Formula  Space group  Method  DOS at E_F [per eV per atom]
LiGd2IrO6  P21/c  DFT-r2SCAN  0.066